Computed values

gaseous Mo(OAc)3, name: tris(acetato)molybdenum / ωB97M-V//ωB97X-D3(BJ) / Mo 4d AO contribution to the excess-electron MO (optimized anion) 75 % / O 2p AO contribution to the excess-electron MO (optimized anion) 14 % / Mo 5s AO contribution to the excess-electron MO (optimized anion) 6 % / RMS radius of the excess-electron orbital in the relaxed anion 1.5 Å
gaseous Mo(CO)2(NO), name: dicarbonyl(nitrosyl)molybdenum / ωB97M-V//ωB97X-D3(BJ) / Mo 4d AO contribution to the excess-electron MO (optimized anion) 30 % / O 2p AO contribution to the excess-electron MO (optimized anion) 26 % / N 2p AO contribution to the excess-electron MO (optimized anion) 17 % / C 2p AO contribution to the excess-electron MO (optimized anion) 12 % / fraction of the excess-electron orbital not spanned by the occupied free-atom shells at the anion equilibrium geometry 7 % / RMS radius of the excess-electron orbital in the relaxed anion 2.1 Å